Within r2SCAN+rVV10, AgHgNpCl6 in P312, no. 149 is found to have a formation energy per atom of -1.47 eV/atom.
Cu3MgV4O14 in P1, no. 1 was studied in r2SCAN+U, where its formation energy per atom equals -2.01 eV/atom.
Sc2TiNbN4 in P2/m, no. 10 was studied in DFT (r2SCAN), where its formation energy per atom equals -1.90 eV/atom.
HfTaNb2 in P4/mmm, no. 123 was studied in DFT (r2SCAN), where its formation energy per atom equals 0.06 eV/atom.